First-principles data

Sn2Ge3SiN8 (Pm) (-1% biaxial strain in the (001) plane) was studied in DFT (PBE), where its calculated band gap equals 1.22 eV.

Within DFT (PBE), InGaAsSb (No. 25) ((100) plane strained biaxially by +0.8%) is found to have a calculated band gap of 0.00 eV.